DFT results

- WSe3 (space group Pm-3m), +2.4% biaxial strain in the (001) plane, other dimensions held: PBEsol (remark: doubtful) wavenumber of the lowest-lying optical phonon at the Brillouin zone centre (negative if imaginary) -80.40 cm⁻¹
- Ba2MgS3 (space group Immm): PBEsol wavenumber of the lowest-lying optical phonon at the Brillouin zone centre (negative if imaginary) -149.1 cm⁻¹
- SrMgHgN2 (space group I4mm): MACE-MPA-0 (machine-learned potential) wavenumber of the lowest-lying optical phonon at the Brillouin zone centre (negative if imaginary) -201.0 cm⁻¹
- MgSnF6 (space group Fm-3m): PBEsol wavenumber of the lowest-lying optical phonon at the Brillouin zone centre (negative if imaginary) -43.18 cm⁻¹, average electronic part of the relative permittivity 1.970, directionally averaged long-wavelength refractive index 1.403, n_e − n_o 0.000